compound  space group  method  calculated min. direct gap [eV]  calculated band gap in the presence of spin-orbit coupling [eV]
LiCu2SbS4  #121  DFT-HSE06  1.25  1.24